DFT results

Task: estimate the DFT (r2SCAN) result for interstitial H at the Σ5 (210)[001] symmetric tilt grain boundary in CsCl-type RuAl (0.84 solute atoms per nm²).
Answer: closest H-Ru approach 1.88 Å and normal expansion relative to the clean grain boundary 0.01 Å

Q: What does DFT (r2SCAN) give for H in an interstitial position in Ru (P63/mmc) (lowest-energy site, H coordinated by 6 Ru)?
A: The d_min(H-Ru) is 1.93 Å and the shortest distance from H to any Ru site of the undistorted host lattice is 1.89 Å.